Calculated properties

bare wurtzite ZnO(10-10), ligand transfer O* + BF3 → O-BF2* + F*, which hands F to a top Zn atom (originally bonded to 3 O), 1.34 nm² cell; r2SCAN+rVV10; d_F-Zn (new bond, product) 1.93 Å; d_B-O (new bond, product) 1.35 Å